Computed values

With PET-OMat-S (machine-learned potential), we obtain for Ni₄PdCo [P2/m] an atomic volume of 12 A^3/atom.
Calculations on Mg2Cd2HgSeTe4 [Cm] (-3% biaxial strain in the (010) plane) with r2SCAN yield an E_strain of 11.99 meV per atom and a mean biaxial stress (tension positive) of -1.903 GPa.
Calculations on Ba2AlGa3O8 [P1] with HSE06 yield a theoretical band-gap energy of 5.0 eV.
With ωB97X, we obtain for ZnSiN2 [R3m] (-1% biaxial strain in the (10-10) plane) a theoretical band-gap energy of 7.3 eV.
With r2SCAN, we obtain for SrAg2SiS4 [I222] (on the lattice of BaAg2SiS4) a lowest Γ-point phonon frequency excluding acoustic modes (imaginary reported as negative) of 44.56 1/cm, an ε_∞ (isotropic average) of 5.487 and an orientationally averaged refractive index in the long-wavelength limit of 2.342.
With r2SCAN, we obtain for Rh₂MgO₆ [P3̄1m] a theoretical band-gap energy of 0.0 eV.
Calculations on MgSnP2 [I-42d] (+3.6% uniaxial strain along [110]) with r2SCAN yield a lowest Γ-point phonon frequency excluding acoustic modes (imaginary reported as negative) of 92.37 1/cm, an ε_∞ (isotropic average) of 8.183 and an orientationally averaged refractive index in the long-wavelength limit of 2.861.
With PBEsol, we obtain for In2Te [P-3m1] a density of electronic states g(E) within roughly 0.2 eV on either side of the Fermi level of 0.345 states/eV per atom, an average electron speed at the Fermi level of 8.561 10⁵ m/s, an isotropic shear modulus μ (Hill approximation) of 16.74 GPa, a VRH Young's modulus of 42.71 GPa, an elastic tensor component C11 of 52.59 GPa and an elastic tensor component C12 of 8.79 GPa.
With rev-vdW-DF2, we obtain for BiNa₃S₄ [I4̄2m] an atomic volume of 30 A^3/atom.
With MACE-MPA-0 (machine-learned potential), we obtain for BePb4S5 [R-3m] (remark: without LO-TO splitting) a highest-frequency Γ mode without LO–TO splitting of 280 1/cm.
Calculations on InCu₂Rh₃ [P4/mmm] (on the lattice of Rh3Zn2In) with PBEsol yield a theoretical band-gap energy of 0.0 eV.
Calculations on FeAsTe [P2₁/c] (-2% uniaxial strain along [010]) with HSE06 yield a lowest Γ-point phonon frequency excluding acoustic modes (imaginary reported as negative) of 108.7 1/cm.
Calculations on SrH₂CdO₂Cl₂ [P3m1] with G0W0+BSE yield a binding energy of the first direct exciton of 0.970 eV, a first bright exciton energy E_X of 4.941 eV and a refractive index at λ = 589 nm from the Bethe–Salpeter equation of 1.768.
Calculations on SnSiO4 [Cmmm] (-3% biaxial strain in the (001) plane) with SevenNet-l3i5 (machine-learned potential) yield an atomic volume of 10 A^3/atom.
With r2SCAN+D3(BJ), we obtain for ordered Ga₀.₇₅Al₀.₂₅P₀.₅As₀.₅ [Pmm2] (at 1.5 GPa) (remark: without LO-TO splitting) a highest-frequency Γ mode without LO–TO splitting of 442 1/cm.
With HSE06, we obtain for LiAlS2 [P-3m1] a theoretical lowest direct band-gap energy E_dir of 4.415 eV.